| compound | symmetry | system | method | remark | surface energy [J/m²] | measured |
|---|---|---|---|---|---|---|
| monoclinic TaV3Ru6 | P21/m, #11 | (001) surface plane | r2SCAN | - | 2.92 | - |
| tetragonal CaLu2O4 | P4122, #91 | (001) surface plane | r2SCAN | may be polar | 1.83 | - |
| cubic Fe3InN | Pm-3m, #221 | (111) surface plane | r2SCAN | - | 1.27 | - |
| monoclinic Zn5Ni24VO30 | C2/m, #12 | (100) surface plane | r2SCAN+U | - | 1.71 | - |
| orthorhombic Rb2CoSe2 | Ibam, #72 | (010) surface plane | r2SCAN+rVV10 | - | 0.25 | - |
| trigonal PtTiS4 | P3m1, #156 | (01-13) surface plane | r2SCAN+rVV10 | - | 0.80 | - |
| trigonal CdSb2O6 | P-31m, #162 | (0001) surface plane | r2SCAN | may be polar | 1.74 | - |
| orthorhombic VW | Imma, #74 | (011) surface plane | r2SCAN | - | 3.32 | - |
| trigonal SiAsH | P3m1, #156 | (11-20) surface plane | r2SCAN | - | 0.63 | - |
| hexagonal Ca2PtCuAs2 | P-6m2, #187 | (10-13) surface plane | r2SCAN | - | 0.97 | - |
| tetragonal CrNb2O3 | P4/mmm, #123 | (001) surface plane | r2SCAN | - | 1.78 | - |
| trigonal Y2PtTe2 | P-3m1, #164 | (0001) surface plane | r2SCAN+rVV10 | - | 0.14 | - |
| tetragonal TbRu2P2 | I4/mmm, #139 | (001) surface plane | r2SCAN | - | 1.24 | - |
| hexagonal Hf5NiSb3 | P63/mcm, #193 | (11-20) surface plane, spin polarisation off | r2SCAN | - | 1.37 | - |
| monoclinic Pb2Te3 | C2/c, #15 | (111) surface plane | r2SCAN+rVV10 | - | 0.40 | - |
| orthorhombic SrPtAl4 | Pmma, #51 | (102) surface plane | r2SCAN | - | 1.00 | - |
| orthorhombic Mg2CdAs2 | Ibca, #73 | (110) surface plane | r2SCAN | - | 0.65 | - |
| cubic ZrRuPo | F-43m, #216 | (100) surface plane | r2SCAN | may be polar | 1.70 | - |
| tetragonal HfBi2 | I4/mmm, #139 | (001) surface plane | r2SCAN+rVV10 | - | 0.22 | - |
| orthorhombic SmRuGe | Pnma, #62 | (201) surface plane | r2SCAN | - | 1.40 | - |
| V3O5 | Cmcm | (023) surface | r2SCAN+rVV10 | - | 1.05 | - |
| tetragonal AlHfTaN4 | P4122, #91 | (210) surface plane | r2SCAN | - | 1.78 | - |
| trigonal Ca5Ta4O15 | P-3m1, #164 | (0001) surface plane | r2SCAN | - | 1.16 | - |
| MgAl2O4 spinel | Fd-3m | (110) surface | r2SCAN+rVV10 | - | 2.26 | MgAl2O4 (spinel, Fd-3m): mean surface energy = 1.8 J/m² (surface enthalpy, average over faces, derived indirectly, oxide melt solution calorimetry) |